Computed values

Calculations on thermal ALD of Ru on the Ru(10-11) surface from bis(cyclopentadienyl)ruthenium and H₂ (doses: 10 Pa for 2 s then 100 Pa for 10 s, with 5 s purges) with a mean-field microkinetic model on RPBE//rev-vdW-DF2 (worse than guessing on published processes) (remark: this model missed its lab check; the model has no sink for the precursor's carbon, so any that stays limits growth; no growth of Ru; that may be false, as this functional puts deposition too far uphill) yield a net Ru growth per cycle (100 °C) of 0.00 atoms/nm², a net Ru growth per cycle (200 °C) of 0.00 atoms/nm², a net Ru growth per cycle (300 °C) of 0.00 atoms/nm² and a net Ru growth per cycle (400 °C) of 0.00 atoms/nm².